Computed values

α-Ti [P63/mmc], +0.5% biaxial strain in the (0001) plane | MEAM (force field) | energy relative to the unstrained cell: 0.515 meV/atom | mean in-plane stress, positive in tension: 0.927 GPa
ordered Hf0.75Zr0.25SeTe, nanosheet, in-plane εxx = εyy = -3% | PET-OMat-S (machine-learned potential) | energy relative to the unstrained cell: 14.03 meV/atom | mean in-plane stress, positive in tension: -1.723 N/m
delafossite PdCoO2, uniaxial strain ε = -1.2% along [11-20] | PBE | energy relative to the unstrained cell: 1.153 meV/atom | uniaxial stress, positive in tension: -2.826 GPa
Ta5NbSb2 [P-4m2], +2% biaxial strain in the (001) plane | PET-OMAD-S (machine-learned potential) | energy relative to the unstrained cell: 15.82 meV/atom | mean in-plane stress, positive in tension: 6.862 GPa
Fe6PtNi [P4/mmm, No. 123], uniaxial strain ε = -1% along [100] | EAM (force field) | energy relative to the unstrained cell: 0.790 meV/atom | uniaxial stress, positive in tension: -2.194 GPa
GeSi9 [R3m], +3% biaxial strain in the (0001) plane | Tersoff (force field) | energy relative to the unstrained cell: 22.97 meV/atom | mean in-plane stress, positive in tension: 5.812 GPa
Ge7Si5 [Cm], +3% shear strain between [001] and [010] | MACE-MPA-0 (machine-learned potential) | energy relative to the unstrained cell: 2.770 meV/atom | shear stress: 1.331 GPa
PbSnSSe [Pmm2], -2.25% biaxial strain in the (001) plane | PET-OMat-S (machine-learned potential) | energy relative to the unstrained cell: 6.816 meV/atom | mean in-plane stress, positive in tension: -1.821 GPa
CdHgZnSe3 [Imm2, No. 44], -2.25% strain along [100], no Poisson relaxation | PBE | energy relative to the unstrained cell: 3.516 meV/atom | uniaxial stress, positive in tension: -1.727 GPa
ordered Hf0.5Zr0.5O2 [Pmmn, No. 59], uniaxial strain ε = +3% along [010] | r²SCAN | energy relative to the unstrained cell: 7.084 meV/atom | uniaxial stress, positive in tension: 6.891 GPa
SnGeSi4 [P-1, No. 2], uniaxial strain ε = -1% along [010] | MACE-MPA-0 (machine-learned potential) | energy relative to the unstrained cell: 0.748 meV/atom | uniaxial stress, positive in tension: -1.029 GPa
KLaTi2O6 [P4/mmm, No. 123], uniaxial strain ε = +1.5% along [100] | LDA | energy relative to the unstrained cell: 2.244 meV/atom | uniaxial stress, positive in tension: 4.366 GPa
BaTiO3 [Amm2, No. 38], +1% biaxial strain parallel to (010) | PET-OMAD-S+D3(BJ) (machine-learned potential) | energy relative to the unstrained cell: 2.611 meV/atom | mean in-plane stress, positive in tension: 3.267 GPa
Ba3HfTi2O9 [Amm2, No. 38], uniaxial strain ε = +1% along [001] | MACE-MPA-0 (machine-learned potential) | energy relative to the unstrained cell: 0.650 meV/atom | uniaxial stress, positive in tension: 1.466 GPa
Pb2SnTiO6 [P4mm], +2% biaxial strain in the (001) plane, other dimensions held | PBEsol | energy relative to the unstrained cell: 10.62 meV/atom | mean in-plane stress, positive in tension: 6.104 GPa
LiMnSeTe [Cm, No. 8], uniaxial strain ε = +3% along [100] | PBEsol (remark: doubtful) | energy relative to the unstrained cell: 2.620 meV/atom
La2O2Se [P-3m1], -2% uniaxial strain along [0001] | PET-OMat-S (machine-learned potential) | energy relative to the unstrained cell: 2.879 meV/atom | uniaxial stress, positive in tension: -2.233 GPa
Se [P3121, No. 152], -2.4% biaxial strain parallel to (0001) | PBE+D3 | energy relative to the unstrained cell: 4.085 meV/atom | mean in-plane stress, positive in tension: -0.801 GPa
MgCuZn4O6 [P3m1, No. 156], -3% biaxial strain parallel to (0001) | MACE-MPA-0 (machine-learned potential) | energy relative to the unstrained cell: 14.90 meV/atom | mean in-plane stress, positive in tension: -6.623 GPa
orthorhombic PtSi [Pnma], -2.4% biaxial strain in the (001) plane | SevenNet-l3i5 (machine-learned potential) | energy relative to the unstrained cell: 8.619 meV/atom | mean in-plane stress, positive in tension: -3.839 GPa
Fe5Co2Ni3 [P2/m, No. 10], uniaxial strain ε = +1% along [010] | PET-OMat-S (machine-learned potential) | energy relative to the unstrained cell: 0.406 meV/atom | uniaxial stress, positive in tension: 1.063 GPa
PdNi3 [Cmmm, No. 65], +1% strain along [001], no Poisson relaxation | MEAM (force field) | energy relative to the unstrained cell: 1.134 meV/atom | uniaxial stress, positive in tension: 2.933 GPa
Cd2SSe [P-4m2], +3% biaxial strain in the (110) plane, other dimensions held | LDA | energy relative to the unstrained cell: 17.25 meV/atom | mean in-plane stress, positive in tension: 3.335 GPa
ordered PbS0.25Se0.25Te0.5 [R3m, No. 160], +2% biaxial strain parallel to (0001) | GFN1-xTB (tight binding) | energy relative to the unstrained cell: 5.096 meV/atom | mean in-plane stress, positive in tension: 1.520 GPa
TaMoN [P4/nmm, No. 129], -0.75% biaxial strain parallel to (110) | MACE-MPA-0 (machine-learned potential) | energy relative to the unstrained cell: 2.137 meV/atom | mean in-plane stress, positive in tension: -3.781 GPa
InS [I4/mcm], +0.75% uniaxial strain along [110] | PET-OMat-S (machine-learned potential) | energy relative to the unstrained cell: 0.117 meV/atom | uniaxial stress, positive in tension: 0.190 GPa
Na2Pt [P63/mmc, No. 194], +1.5% biaxial strain parallel to (10-10) | PBE | energy relative to the unstrained cell: 1.017 meV/atom | mean in-plane stress, positive in tension: 0.630 GPa
IrCo2Ni [P3m1, No. 156], uniaxial strain ε = +1% along [1-100] | LAK (remark: doubtful: the cell may not be fully relaxed) | energy relative to the unstrained cell: 0.643 meV/atom | uniaxial stress, positive in tension: 2.275 GPa
GeSiN2O [P21], +2.25% biaxial strain in the (100) plane | PET-OMat-S (machine-learned potential) | energy relative to the unstrained cell: 9.427 meV/atom | mean in-plane stress, positive in tension: 5.070 GPa
HgCr2S4 [Fd-3m, No. 227], uniaxial strain ε = -1% along [001] | PET-OMat-S (machine-learned potential) | energy relative to the unstrained cell: 0.306 meV/atom | uniaxial stress, positive in tension: -0.518 GPa
ordered AlP0.5As0.5 [R3m, No. 160], +0.75% biaxial strain parallel to (11-20) | GFN1-xTB (tight binding) | energy relative to the unstrained cell: 0.997 meV/atom | mean in-plane stress, positive in tension: 0.979 GPa
Ta4Co7Cu [C2/m], +1% biaxial strain in the (100) plane, other dimensions held | EAM (force field) | energy relative to the unstrained cell: 3.405 meV/atom | mean in-plane stress, positive in tension: 4.071 GPa